Simulation summary

orthorhombic ScTi5N4 (space group Pmmm); r²SCAN; enthalpy of formation -1.69 eV/atom
cubic LaPtCu4 (space group F-43m); r²SCAN; mass per unit volume 10.66 g/cm3; energy relative to the most stable decomposition products 111 meV atom⁻¹; energy of cohesion 4.51 eV/atom; D(EF) 0.60 per eV per atom
orthorhombic Cs2Mg3O4(001) surface (space group Ibam); r²SCAN; IE (semilocal DFT) 2.14 eV; semilocal EA -1.84 eV
tetragonal CuInSiS4 (space group I-4); r2SCAN+rVV10; mean atomic volume 21.4 Å^3/atom
tetragonal MgTe (space group P4/nmm); r2SCAN+rVV10; net magnetic moment μ 0.00 μ_B/atom
trigonal GeTe2(11-21) surface (space group P-3m1); r2SCAN+rVV10; work function 4.89 eV
monoclinic Ba6In2Al10O23(O2) (space group C2); HSE06; computed band gap 5.03 eV
TaZnGa2 (space group I-4m2), (112) surface; r²SCAN; work function 4.26 eV
cubic BaNiSi (space group P2_13); r²SCAN; average energy of a set of vacancies 2.00 eV
rhombohedral Mg2SeS (space group R-3m); r2SCAN+rVV10; enthalpy of formation -1.57 eV/atom
triclinic Ni16CoSi7O32 (space group P1); r2SCAN+U; computed band gap 1.63 eV
hexagonal Co3Ni2BeGe3(11-20) surface (space group P6_3/mcm); r²SCAN; surface formation energy 1.49 J m-2
cubic Sc2Co21B6 (space group Fm-3m); r²SCAN; mass per unit volume 7.93 g/cm3; energy relative to the most stable decomposition products 43 meV atom⁻¹; energy of cohesion 5.17 eV/atom; D(EF) 0.85 per eV per atom
monoclinic CsNaLa2Th5Sb8 (space group P2/m); r2SCAN+rVV10; mean atomic volume 34.4 Å^3/atom
monoclinic Cu7Pd24InS14 (space group Cm); r²SCAN; mass per unit volume 8.32 g/cm3; energy relative to the most stable decomposition products 38 meV atom⁻¹; energy of cohesion 4.01 eV/atom; D(EF) 0.37 per eV per atom
Cu2Cd2Zn2GeS7 (space group Imm2), neutral Cd vacancy, Cd-rich; r²SCAN; ΔEf 3.03 eV